Computed values

Crystal; Symmetry; System; Theory; Volume [Å³ per atom]
NiZrF6; Fm-3m; +0.75% biaxial strain in the (001) plane; AM05; 16
Nb4TaTi3Si4; C2/m; -; PET-OMat-S (machine-learned potential); 16
SnAg2BaS2Se2; C2, No. 5; -; DFT (PBEsol); 26
ZnPb3STe3; Amm2, No. 38; -; hybrid DFT (HSE06); 32